Compound  Symmetry  Method  D(EF) with spin-orbit interaction [per eV per atom]
PdAu6Al  Amm2  DFT (r2SCAN)  0.29
MnPd2Sn4  R-3m  DFT (r2SCAN)  0.36